Computed values

Q: What does PBEsol give for tetragonal Pd3Sc2Y [P4/mmm]?
A: The density of states N(E) averaged over approximately EF ± 0.2 eV is 0.655 states/eV per atom, the G_Hill is 38.20 GPa, the Young's modulus (Voigt–Reuss–Hill average) is 103.1 GPa, the c11 is 155.7 GPa, the c12 is 86.95 GPa and the c13 is 93.42 GPa.

Q: What does PBEsol give for ZrPtZnIn [F-43m]?
A: The density of states N(E) averaged over approximately EF ± 0.2 eV is 0.419 states/eV per atom, the mean Fermi velocity ⟨vF⟩ is 5.432 10⁵ m/s, the G_Hill is 37.21 GPa, the Young's modulus (Voigt–Reuss–Hill average) is 102.8 GPa, the c11 is 163.9 GPa and the c12 is 134.3 GPa.